r²SCAN predicts that B19 PdZr has a spectral reflectance R(λ) at 450 nm of 39 %, a spectral reflectance R(λ) at 550 nm of 48 %, a spectral reflectance R(λ) at 633 nm of 58 % and a spectral reflectance R(λ) at 650 nm of 59 %.
r²SCAN gives Pd₂HoSi₂ (space group I4/mmm) a spectral reflectance R(λ) at 450 nm of 42 %, a spectral reflectance R(λ) at 550 nm of 52 %, a spectral reflectance R(λ) at 633 nm of 59 % and a spectral reflectance R(λ) at 650 nm of 59 %.
r²SCAN gives Bi₃AgPd₁₂ (space group P4/mmm) a spectral reflectance R(λ) at 450 nm of 65 %, a spectral reflectance R(λ) at 550 nm of 68 %, a spectral reflectance R(λ) at 633 nm of 66 % and a spectral reflectance R(λ) at 650 nm of 65 %.
r²SCAN predicts that In₈AuMg₂ (space group P4/mmm) has a spectral reflectance R(λ) at 450 nm of 88 %, a spectral reflectance R(λ) at 550 nm of 87 %, a spectral reflectance R(λ) at 633 nm of 87 % and a spectral reflectance R(λ) at 650 nm of 87 %.
r²SCAN predicts that Ga₂Ni₂Ti (space group Pmmn) has a spectral reflectance R(λ) at 450 nm of 53 %, a spectral reflectance R(λ) at 550 nm of 50 %, a spectral reflectance R(λ) at 633 nm of 49 % and a spectral reflectance R(λ) at 650 nm of 51 %.
r²SCAN+rVV10 gives ZnN₂H₆Cl (space group C2/c) a spectral reflectance R(λ) at 450 nm of 5 %, a spectral reflectance R(λ) at 550 nm of 5 %, a spectral reflectance R(λ) at 633 nm of 5 % and a spectral reflectance R(λ) at 650 nm of 6 %.
r²SCAN gives MoNb₅Ta₂ (space group I4/mmm) a spectral reflectance R(λ) at 450 nm of 55 %, a spectral reflectance R(λ) at 550 nm of 54 %, a spectral reflectance R(λ) at 633 nm of 56 % and a spectral reflectance R(λ) at 650 nm of 56 %.
r²SCAN gives Rh₂Ca₂As (space group C2/c) a spectral reflectance R(λ) at 450 nm of 45 %, a spectral reflectance R(λ) at 550 nm of 50 %, a spectral reflectance R(λ) at 633 nm of 54 % and a spectral reflectance R(λ) at 650 nm of 54 %.
r²SCAN predicts that Pt₄Ca₃As₄ (space group Pmmm) has a spectral reflectance R(λ) at 450 nm of 37 %, a spectral reflectance R(λ) at 550 nm of 39 %, a spectral reflectance R(λ) at 633 nm of 44 % and a spectral reflectance R(λ) at 650 nm of 45 %.
r²SCAN gives In₅PtRh₄ (space group P4/mmm) a spectral reflectance R(λ) at 450 nm of 42 %, a spectral reflectance R(λ) at 550 nm of 46 %, a spectral reflectance R(λ) at 633 nm of 49 % and a spectral reflectance R(λ) at 650 nm of 50 %.
r²SCAN predicts that Zn₄LaSr (space group Pmmm) has a spectral reflectance R(λ) at 450 nm of 59 %, a spectral reflectance R(λ) at 550 nm of 62 %, a spectral reflectance R(λ) at 633 nm of 67 % and a spectral reflectance R(λ) at 650 nm of 69 %.
r²SCAN gives Zn4As2P (space group Fd-3m) a spectral reflectance R(λ) at 450 nm of 37 %, a spectral reflectance R(λ) at 550 nm of 30 %, a spectral reflectance R(λ) at 633 nm of 27 % and a spectral reflectance R(λ) at 650 nm of 28 %.
r²SCAN gives Sn₂Pd₈Ti (space group C2/m) a spectral reflectance R(λ) at 450 nm of 59 %, a spectral reflectance R(λ) at 550 nm of 65 %, a spectral reflectance R(λ) at 633 nm of 66 % and a spectral reflectance R(λ) at 650 nm of 65 %.
r²SCAN gives Mg5Zr (space group P4/mmm) a spectral reflectance R(λ) at 450 nm of 79 %, a spectral reflectance R(λ) at 550 nm of 80 %, a spectral reflectance R(λ) at 633 nm of 78 % and a spectral reflectance R(λ) at 650 nm of 78 %.
r²SCAN predicts that AlGaAu₂Ca (space group I4̄m2) has a spectral reflectance R(λ) at 450 nm of 59 %, a spectral reflectance R(λ) at 550 nm of 67 %, a spectral reflectance R(λ) at 633 nm of 70 % and a spectral reflectance R(λ) at 650 nm of 71 %.
r²SCAN gives MgPd3Al9 (space group C2/m) a spectral reflectance R(λ) at 450 nm of 69 %, a spectral reflectance R(λ) at 550 nm of 67 %, a spectral reflectance R(λ) at 633 nm of 67 % and a spectral reflectance R(λ) at 650 nm of 67 %.
r²SCAN predicts that Hf2NiSi (space group P21/m) has a spectral reflectance R(λ) at 450 nm of 40 %, a spectral reflectance R(λ) at 550 nm of 45 %, a spectral reflectance R(λ) at 633 nm of 53 % and a spectral reflectance R(λ) at 650 nm of 54 %.
r²SCAN predicts that Sc4IrPt3 (space group Pmmm) has a spectral reflectance R(λ) at 450 nm of 22 %, a spectral reflectance R(λ) at 550 nm of 55 %, a spectral reflectance R(λ) at 633 nm of 64 % and a spectral reflectance R(λ) at 650 nm of 65 %.
r²SCAN gives AlNiLa (space group Pnma) a spectral reflectance R(λ) at 450 nm of 56 %, a spectral reflectance R(λ) at 550 nm of 52 %, a spectral reflectance R(λ) at 633 nm of 55 % and a spectral reflectance R(λ) at 650 nm of 56 %.
r²SCAN predicts that BaPdIn3 (space group Cmcm) has a spectral reflectance R(λ) at 450 nm of 46 %, a spectral reflectance R(λ) at 550 nm of 55 %, a spectral reflectance R(λ) at 633 nm of 63 % and a spectral reflectance R(λ) at 650 nm of 63 %.
r²SCAN predicts that YPd6In (space group P4/mmm) has a spectral reflectance R(λ) at 450 nm of 57 %, a spectral reflectance R(λ) at 550 nm of 58 %, a spectral reflectance R(λ) at 633 nm of 54 % and a spectral reflectance R(λ) at 650 nm of 53 %.
r²SCAN predicts that Ga₃Pd₂Sr₄ (space group C2/m) has a spectral reflectance R(λ) at 450 nm of 46 %, a spectral reflectance R(λ) at 550 nm of 61 %, a spectral reflectance R(λ) at 633 nm of 63 % and a spectral reflectance R(λ) at 650 nm of 64 %.
r²SCAN predicts that La4Cu2O (space group I4/mmm) has a spectral reflectance R(λ) at 450 nm of 49 %, a spectral reflectance R(λ) at 550 nm of 56 %, a spectral reflectance R(λ) at 633 nm of 56 % and a spectral reflectance R(λ) at 650 nm of 56 %.
r²SCAN predicts that Al₂Ag₄Ca₃ (space group C2/m) has a spectral reflectance R(λ) at 450 nm of 71 %, a spectral reflectance R(λ) at 550 nm of 71 %, a spectral reflectance R(λ) at 633 nm of 67 % and a spectral reflectance R(λ) at 650 nm of 67 %.